At the PBEsol level, the band of the C-C stretch of CH3 bonded to C (mixed with the N-C stretch of CH2 bonded to C and N; the 3rd highest in wavenumber of 3 such; one mode per cell) at the reacting site after the step Hf(NEtMe)4 → Hf(NEtMe)3* + NEtMe* on bare β-Si3N4(0001) (1.5 nm² cell) (remark: the product may have lower forms) shows a bond length averaged over the stretching bonds of 1.523 Å. According to rev-vdW-DF2, the band of the symmetric C-H stretch of CH3 bonded to Si (2 modes per cell) at the reacting site after the step O-H* + O-SiMe2(NMe2)* → (O)2SiMe2* + HNMe2 (earlier: SiMe2(NMe2)2 binds at O-H and loses NMe2 as HNMe2) on hydroxylated α-Al2O3(0001), with 15.3 bridging OH per nm² (1.4 nm² cell) (remark: the product may have lower forms) has a bond length averaged over the stretching bonds of 1.103 Å.